Calculated properties

| crystal | symmetry | case | theory | result | experimental value |
|---|---|---|---|---|---|
| Cs2CdRuTe4 | I-42m | - | HSE06 hybrid DFT | computed band gap 0.8 eV | - |
| Pu3Hf6C5 | R-3m | - | DFT (PBE) | density 13.89 g/cm³; cohesive energy 6.90 eV/atom; states at Fermi level 0.97 per eV per atom | - |
| AgTaO3 (silver tantalate) | Pnma | - | HSE06 hybrid DFT | computed band gap 3.4 eV | - |
| TiOF2 (titanyl fluoride) | P-6m2 | element: K | r²SCAN+U | size of the change of volume for each K atom added 5.0 Å³; mean voltage of filling it with K 2.79 V; capacity on filling it with K 78 mAh/g | - |
| NiMn2Cl6 | Pnnm | - | r²SCAN+U | largest atomic moment 4.47 μB; magnetisation 0.00 T; lead of parallel spins over the best other order -39.2 meV per magnetic atom | - |
| RhVO4 (rhodium orthovanadate) | Cmcm | - | HSE06 hybrid DFT | computed least direct gap 0.49 eV | - |
| NO3I | P-1 | - | r²SCAN+D4 | formation energy -0.1 eV/atom | - |
| Mo2O4F | C2/c | - | r²SCAN+U | net magnetic moment 0.0 μB/atom | - |
| CaLa2O4 | R-3m | - | DFT (PBE) | net magnetic moment 0.0 μB/atom | - |
| LuOCl (lutetium oxide chloride) | P4/nmm | - | r²SCAN+D4 | computed least direct gap 5.50 eV | - |
| YPtGa4 | Cmcm | - | r2SCAN meta-GGA | net magnetic moment 0.0 μB/atom | - |
| KBi2FeO6 | R3 | - | HSE06 hybrid DFT | net magnetic moment 0.0 μB/atom | - |
| MnTe2 (manganese ditelluride) | P-3m1 | - | HSE06 hybrid DFT | net magnetic moment 1.0 μB/atom | - |
| MnFe7N | I-4m2 | - | r2SCAN meta-GGA | formation energy 0.0 eV/atom | - |
| RbS | P3121 | - | r²SCAN+rVV10 | density 2.78 g/cm³; energy above competing phases 39 meV/atom; cohesive energy 3.02 eV/atom | RbS (phase not stated): density = 2.79 g/cm³ |
| Ba2SrI6 | P-62m | - | vdW-DF-cx | density 5.36 g/cm³; energy above competing phases -7 meV/atom | - |